crystal & symmetry & system & functional & Voronoi spin population of the atom [electrons] \\
\hline
monoclinic HfO2 & P21/c & Ti on Hf's site next to interstitial Li, charge 0, spin 1/2, about C1 symmetry, nucleus: Hf with 7 O at 2.04 to 2.25 Å, 3.37 Å from the atom with the most spin & PBEsol on HSE06 geometries & 0.007 \\